DFT results

Task: estimate the sX-LDA result for H_{O} (6-fold site) in cubic Ca6SnO8 (#225) (sublattice concentration 1/16).
Answer: calculated maximum bandgap in the neighbourhood of the Fermi energy 4.275 eV and calculated HOMO-LUMO energy gap ΔEHL 0.000 eV

Q: What does optPBE-vdW give for orthorhombic Hf2WIrO8 (#35)?
A: The electronic density of states near the Fermi level (within about 0.4 eV) is 0.198 states/eV per atom.

Task: estimate the DFT (r2SCAN) result for Ag_{Mg} in rhombohedral Mg2InCr3S8 (#166) (sublattice concentration 1/4) (remark: not the ground state).
Answer: cell parameter a 7.237 Å, length of lattice vector c 18.25 Å, mean dopant–neighbour distance over the 4 closest atoms 2.495 Å and relative change in mean atomic volume -0.144 %

Q: What does DFT (PBEsol) give for the (11-20) surface of CdGaAsS (R3m) (8.1 Å film)?
A: The calculated band-gap energy is 1.57 eV.

Task: estimate the r²SCAN+D3(BJ) result for V_{Sb}× (site 3 of 3) in a sheet of BiSbSeTe2 (30-atom supercell, elemental reference states) (remark: doubtful: the cell, or its vacuum, may be too small for this result).
Answer: E_form 1.87 eV

Q: What does DFT (LDA) give for the (100) surface of CaLa2Ni2 (Cmmm) (6.2 Å film)?
A: The electronic density of states near the Fermi level (within about 0.2 eV) is 1.115 states/eV per atom.

Task: estimate the OFR2 result for As_{Se} in trigonal Nb2Pt3S8Se2 (#164) (sublattice concentration 1/6).
Answer: electronic density of states near the Fermi level (within about 0.4 eV) 0.354 states/eV per atom

Task: estimate the DFT (PBEsol) result for Sn_{Si} in hexagonal MoSi2 (sublattice concentration 1/18).
Answer: substitution energy E_sub 2.05 eV

Task: estimate the DD-RSH-CAM result for MgH2OCl2 (Pnma).
Answer: calculated maximum bandgap in the neighbourhood of the Fermi energy 9.153 eV and calculated HOMO-LUMO energy gap ΔEHL 9.153 eV

Q: What does PET-OMAD-S (machine-learned potential) give for CdAlAsSe (R3m)?
A: The V/N is 25.1 Å³ per atom.

Q: What does DFT (PBEsol) give for a neutral Ag-on-Mn antisite in MgAg2MnO4 (P2/m) (32-atom cell) (remark: doubtful: the moment doesn't fit the electron count, so bands are partly filled on this k-mesh)?
A: The calculated maximum bandgap in the neighbourhood of the Fermi energy is 0.339 eV and the calculated HOMO-LUMO energy gap ΔEHL is 0.000 eV.

Task: estimate the mBEEF result for Rb substituting for K in K2ScRuO6 (Fm-3m) (1 in 8).
Answer: electronic density of states near the Fermi level (within about 0.4 eV) 0.420 states/eV per atom